First-principles data

an isolated pair of neutral K and Au atoms, lowest electronic state found, spin-unrestricted / scalar-relativistic r2SCAN / expectation value of the total spin-squared operator S² at r = 0.3 Å: 2.01 / expectation value of the total spin-squared operator S² at r = 0.35 Å: 2.01 / expectation value of the total spin-squared operator S² at r = 0.4 Å: 2.01 / expectation value of the total spin-squared operator S² at r = 0.45 Å: 2.02 / expectation value of the total spin-squared operator S² at r = 0.5 Å: 2.01 / expectation value of the total spin-squared operator S² at r = 0.6 Å: 2.00
Ni diffusion along the Σ7 (321)[-111] symmetric tilt grain boundary in bcc W / DFT-r2SCAN (remark: this method missed its lab check) / diffusion barrier of the Ni interstitial or interstitialcy along [-111]: 0.46 eV / diffusion barrier of the Ni interstitial or interstitialcy along [1-45]: 3.94 eV
amorphous In-Zn mixed oxide with a molar In-to-Zn ratio of 1:1, O atom (bonded to 3 In; 3.84 Å from the defect) at interstitial H (charge -1; as H on metal; nearest metals Zn at 1.7 Å, In at 1.8 Å, Zn at 2.5 Å, In at 2.8 Å and Zn at 3.3 Å) / DFT-r2SCAN (remark: not checked against measurements; a learned potential made the glass; usually not the lowest form at this charge; without the cell's charged background, about 0.2 eV higher per unit of positive charge; with the core hole its sign may differ) / O 1s XPS binding energy shift (initial-state approximation) referenced to the mean of all O sites in the defect-free film: -0.44 eV / change in the atom's initial-state O 1s binding energy on introducing the defect: -0.40 eV
monoclinic hafnium dioxide in P21/c, Ti_i, charge +1, spin 1/2, about Ci symmetry, nucleus: O with 4 Hf at 2.15 to 2.29 Å, 3.13 Å from the atom with the most spin, mean of 2 alike / PBEsol on HSE06 geometries / Fermi contact hyperfine coupling a_iso of ¹⁷O: -10.4 MHz / ¹⁷O anisotropic hfi parameter (A∥ − a)/2: -3.56 MHz / CQ(¹⁷O): 0.47 MHz / N↑ − N↓ in the atom's Voronoi cell: 0.033 electrons
F-terminated Si(100)-(2×1), one F per dimer atom, etch step (*Si)SiF3 + HF(g) → *SiH + SiF4(g) (HF breaking the last Si-Si back bond; once the site has reacted with 2 F2; Ge in place of one of the site's Si neighbours), 1.18 nm² cell / r2SCAN+rVV10 / product-state length of the new Si-H bond: 1.48 Å
amorphous InGaZnO4 (a-InGaZnO4), O atom (bonded to 1 In and 2 Ga; to 1 In, 1 Ga and 1 Zn without the defect; 3.94 Å from the defect) at interstitial H (charge -1; as a hydroxyl; nearest metals Ga at 2.4 Å, Zn at 2.7 Å, In at 2.7 Å, Ga at 2.9 Å and Ga at 3.0 Å) / DFT-r2SCAN (remark: such values missed their lab check; a learned potential made the glass; metals trap two of the electrons, and in HSE06 such forms are almost never as stable as charge +1; includes a lasting rearrangement of the glass) / electric quadrupole coupling constant C_Q of the O-17 nucleus: 5.48 MHz / quadrupolar asymmetry: 0.51
hcp rhenium, (10-10) top surface, current along [-12-10], single crystal with fully diffuse surfaces / PBEsol + a Boltzmann size-effect model (remark: not checked against measurements; the lattice has imaginary phonons at 295 K in one or more functionals) / resistivity of a 5 nm wide square wire at 295 K: 29.4 micro-ohm cm / resistivity of a 10 nm wide square wire at 295 K: 21.5 micro-ohm cm / resistivity of a 20 nm wide square wire at 295 K: 17.6 micro-ohm cm
an O vacancy in amorphous In-Ga-Zn oxide (In:Ga:Zn = 5:1:6), 162-atom sample no. 2 / HSE06 + transition-state theory with r2SCAN prefactors (remark: a learned potential made the glass; not checked against measurements; corrected for the glass's own relaxation) / log10 of the defect diffusivity in cm²/s, charge +2, 100 °C: -20.8 / log10 of the defect diffusivity in cm²/s, charge +2, 200 °C: -16.4 / log10 of the defect diffusivity in cm²/s, charge +2, 300 °C: -13.5 / log10 of the defect diffusivity in cm²/s, charge +2, 400 °C: -11.6
gas-phase reaction Zr(NMe2)(OMe)3 → ZrH(OMe)3 + MeN=CH2 / PBE0-D3(BJ) / absolute wavenumber of the transition state's imaginary normal mode: 184 cm^-1 / C···H separation in the TS structure for the bond undergoing scission: 1.975 Å / Zr···N separation in the TS structure for the bond undergoing scission: 2.436 Å / forming Zr-H bond length in the transition state: 1.947 Å
bare TiN (100) substrate, C atom (in C3H7Cl2Si; bonded to 2 H and 2 C) of reacted Si(nPr)Cl3 (split into C3H7Cl2Si (on Ti) and Cl (on Ti)), coverage 0.86 per nm² / r2SCAN+rVV10 (remark: other products may be lower) / bonded C–H distance: 1.09 Å / C-C bond length (min): 1.53 Å / d_max(C–C): 1.54 Å / height along the surface normal, measured from the adsorbate-free slab's topmost heavy atom: 4.4 Å
zincite (zinc(II) oxide), C_Zn / HSE06 + a hydrogenic model with r2SCAN's band mass (remark: the host's gap may be too narrow) / ε(+/2+) − Ev: 2.41 eV / Ec − ε(+/2+): 0.13 eV / ε(0/+) − Ev: 2.51 eV / Ec − ε(0/+): 0.03 eV
one Re atom on free-standing monolayer h-BN with a single B vacancy / RPBE on r2SCAN+rVV10 geometries (remark: the same calculation in r2SCAN+rVV10 missed its lab check; a second code binds it more weakly) / E_sheet + E_free atom − E_sheet+atom at the most stable site: 8.30 eV / energy at the penetration transition state, referenced to the free atom: -7.00 eV
boron nitride in F-43m, Sn_B, charge +1, no free-carrier scattering, 1e20 defects/cm³ / r2SCAN + T-matrix and Boltzmann transport (remark: this method missed its lab check on dopants that give free carriers; the defect's scattering is probably a little low) / average defect scattering rate of 3 THz phonons from the force-constant difference alone: 0.16 ns⁻¹ / average defect scattering rate of 4 THz phonons from the force-constant difference alone: 0.54 ns⁻¹ / average defect scattering rate of 6 THz phonons from the force-constant difference alone: 3.5 ns⁻¹ / average defect scattering rate of 8 THz phonons from the force-constant difference alone: 16 ns⁻¹ / average defect scattering rate of 12 THz phonons from the force-constant difference alone: 170 ns⁻¹ / average defect scattering rate of 16 THz phonons from the force-constant difference alone: 130 ns⁻¹
VC in Fm-3m, H trapped at a vacancy of C, H next to 6 V / DFT-r2SCAN (remark: run without spin, though r2SCAN would give the crystal moments) / lowest of the three local vibrational mode energies of H (host atoms fixed): 90 meV / second-lowest of the three local vibrational mode energies of H (host atoms fixed): 90 meV / highest vibrational mode energy ħω of H (host atoms fixed): 90 meV
a 2-atom Ni cluster on bare cubic TaN(100), distorted, lowest flat-lying form / DFT-PBEsol (remark: a soft, vacancy-free slab, unlike the real crystal) / minimum intra-cluster Ni-Ni bond length: 2.33 Å / shortest interatomic distance to N in the surface: 1.80 Å / overall charge state of the cluster from Bader charge analysis: -0.33 e / net Hirshfeld spin moment of the cluster: 0.0 μB / cluster/support interaction energy with the isolated cluster kept at its adsorbed geometry (positive for attraction): 5.94 eV
amorphous Si2N2O with 1.7 NH2, 3.4 OH and 3.4 NH per nm², reaction O-H* + Si3H8 → O-SiH(SiH3)2* + H2, 1.18 nm² cell / ωB97M-V//r2SCAN+rVV10 (remark: not checked against measurements; its edge-sharing tetrahedra may be unusually reactive; one patch of a glass that a learned potential made; the slab has a lower form) / reaction energy from the separated reactants to the adsorbed products: -1.10 eV / net reaction energy with reactants and products at infinite separation: -1.10 eV
Ru2Al3 in I4/mmm, jump of one matrix ruthenium atom into an adjacent vacant ruthenium site, 3.08 Å jump with fractional vector 0, -1, 0 / DFT-PBEsol (remark: not checked against measurements) / activation barrier for the jump: 3.06 eV
solid C9H27PSi3 (SMILES C[Si](C)(C)P([Si](C)(C)C)[Si](C)(C)C), molecular crystal, space group P21/c, 4 formula units per primitive cell / r2SCAN+rVV10//rev-vdW-DF2 (remark: the same calculation in rev-vdW-DF2 missed its lab check on differences between like compounds; melting and decomposition are ignored) / log10 of the vapor pressure in Pa at 25 °C: 0.5 / log10 of the vapor pressure in Pa at 75 °C: 2.6 / log10 of the vapor pressure in Pa at 125 °C: 4.3 / T_subl at p_sat = 1 Torr: 335 K
cyclo-C(CO)CHCHCHCH adsorbed on Rh(211) / rev-vdW-DF2 (remark: this method missed its lab check on binding energies) / harmonic free energy of adsorption at 10 Pa and 200 °C: -2.31 eV / harmonic free energy of adsorption at 10 Pa and 300 °C: -2.00 eV / harmonic free energy of adsorption at 10 Pa and 400 °C: -1.70 eV
α-cristobalite SiO2(101) with 4.9 single silanols per nm², band of the Hf-O stretch of OH bonded to Hf (the higher in wavenumber of 2 such; one mode per cell) at the reacting site after the step Hf-O-H* + SiCl4 → Hf-O-SiCl3* + HCl (earlier: HfCl4 binds at O-H and loses Cl as HCl, then H2O replaces the grafted group's Cl with OH, releasing HCl (three times)), 1.6 nm² cell / DFT-PBEsol (remark: not checked against measurements; a dipole slope is far from the other methods'; the product may have lower forms; rough, from few k-points) / total in-plane IR intensity per cell (both components added): 82 km/mol
reaction Ir(C2H4)2Cp(g) + 9 (CH3)2NNH2(g) → Ir(s) + 9 CH3NCH2(g) + 9 HCN(g) + 31/2 H2(g) / rev-vdW-DF2 (remark: this method missed its lab check, putting depositions too far uphill) / reaction energy (electronic): 15.54 eV / free energy change of the reaction at 200 °C, 1 bar of each gas: -5.09 eV / free energy change of the reaction at 300 °C, 1 bar of each gas: -8.47 eV / free energy change of the reaction at 400 °C, 1 bar of each gas: -11.90 eV
theta-aluminium oxide, V_Al, charge 0, spin 3/2, on the Al site with 4 O at a mean 1.77 Å, about C2 symmetry, nucleus: Al with 4 O at 1.75 to 1.79 Å, 3.4 Å from the atom with the most spin, mean of 2 alike / DD-PBE0 on HSE06 geometries (remark: the ground state is unsure; the isotropic part lacks core polarization) / ²⁷Al isotropic hyperfine coupling constant: -5.50 MHz / ²⁷Al dipolar hyperfine coupling b (A∥ = a_iso + 2b): -0.23 MHz
N at the Σ3 (112)[1-10] symmetric tilt grain boundary of bcc Mo, one solute atom per 0.73 nm² / DFT-r2SCAN (remark: only its sign was checked against measurements) / Rice-Wang ΔW_sep per solute, most favorable free-surface site on either side of the fracture (< 0 embrittling): -0.62 eV / W_sep(segregated) − W_sep(clean), solute at the lowest-energy site on either fracture surface: -0.14 J/m2
interstitial Ru atom in amorphous hydrogenated silicon nitride, a-SiN:H, containing 20 at.% H, mean over cells' lowest sites / r2SCAN+rVV10 on r2SCAN geometries (remark: not checked against measurements; the glass is a bond-switching model) / ε(+/2+) − Ev: 0.84 eV / ε(0/+) − Ev: 1.25 eV / ε(−/0) − Ev: 2.43 eV
HfZrO4 in Pc, Si on Hf's site next to interstitial O, polar orthorhombic phase, Hf and Zr in alternate (001) planes, charge 0, atom: O with 1 O at 1.44 Å, 1 Hf at 2.15 Å and 1 Zr at 2.17 Å, bonded to the defect's own O / PBEsol ΔSCF on r2SCAN geometries (remark: such values missed their lab check) / ΔEB(O 1s) relative to the same site in the perfect lattice: 2.07 eV / O 1s XPS chemical shift vs. the mean of all oxygen sites in the defect-free crystal: 1.84 eV
gas-phase reaction Hf(nBu)(NMe2)3 → HfH(NMe2)3 + C4H8, C4H8: 1-butene / ωB97M(2)//PBE0-D3(BJ) (remark: not checked against measurements) / 298 K reaction enthalpy: 113.0 kJ mol⁻¹
amorphous In-Ga mixed oxide with a molar In-to-Ga ratio of 1:5, H atom (neighbours Ga at 1.57 Å (which has 3 O), In at 2.10 Å (5 O); nearest O at 2.56 and 2.56 Å) at an O vacancy holding one H (charge 0; as H on metal; the missing O was bonded to 1 In and 2 Ga; nearest metals Ga at 1.8 Å, In at 2.1 Å, Ga at 2.7 Å, Ga at 3.5 Å and Ga at 3.6 Å) / LAK on r2SCAN geometries (remark: not checked against measurements; a learned potential made the glass; it may ionize in a larger cell; this form is never the stable one in HSE06) / isotropic hyperfine coupling a_iso(¹H): 13.7 MHz / ¹H A-tensor principal value (smallest by absolute value): 12.7 MHz / ¹H hyperfine interaction along the principal axis of second-strongest coupling: 12.9 MHz / strongest principal hyperfine coupling to the hydrogen-1 nucleus: 15.5 MHz
a 5-layer stack of WS2 in AbA BcB CbC BcB CaC stacking, sites lettered from the bottom, anions in capitals / DFT (LDA) (remark: not checked against measurements) / vdW gap d_vdW between layers 1 and 2 from the bottom (atomic plane to atomic plane): 2.941 Å / vdW gap d_vdW between layers 2 and 3 from the bottom (atomic plane to atomic plane): 2.948 Å / vdW gap d_vdW between layers 3 and 4 from the bottom (atomic plane to atomic plane): 2.949 Å / vdW gap d_vdW between layers 4 and 5 from the bottom (atomic plane to atomic plane): 2.943 Å
Co(iPr-dad) adsorbed on Si-terminated CoSi2(111), iPr-dad: 1,4-diisopropyl-1,4-diazabutadiene / rev-vdW-DF2 / q_Bader(ads): -1.14 e / ΔΦ upon adsorption (1 adsorbate per 1.49 nm²): -0.93 eV / ω_max of the adsorbate (harmonic): 3081 cm^-1
β-silicon nitride, S_N, on the N site with 3 Si neighbours at a mean 1.73 Å, net spin 1 μB at charge 0 and 0 μB at charge -1 / HSE06 + one-dimensional multiphonon theory (remark: one charge is never the lowest (negative U); from an extrapolated curve; other routes probably dominate; such values missed their lab check badly, and real capture can be far faster) / direct multiphonon hole capture cross-section at 300 K, charge state -1: 4.7e-23 cm² / direct multiphonon hole capture cross-section at 150 K, charge state -1: 1.9e-23 cm² / direct multiphonon hole capture cross-section at 450 K, charge state -1: 2.4e-22 cm² / Cp (300 K, direct multiphonon capture, defect charge q = -1 before capture): 5.5e-16 cm³/s / Ea(σp) near 300 K, q = -1 before capture: 0.08 eV
4H-silicon carbide in P63mc, C_i–P_C, 4H polytype, charge -1, C1 symmetry, local vibrational mode: the highest of 2, an asymmetric C-C-Si stretch / PBEsol at r2SCAN's lattice / wave number within the harmonic approximation: 1334 cm^-1
NiSi2 in Fm-3m, free-standing 1.14 nm thick (110) film, 6 atomic layers, 300 K, current along [001] / DFT-r2SCAN (remark: not checked against measurements) / width-normalised ballistic conductance for a chemical potential shift of -0.2 eV: 6.15 G₀/nm / width-normalised ballistic conductance for a chemical potential shift of -0.1 eV: 7.18 G₀/nm / width-normalised ballistic conductance for a chemical potential shift of +0.1 eV: 7.19 G₀/nm / width-normalised ballistic conductance for a chemical potential shift of +0.2 eV: 7.63 G₀/nm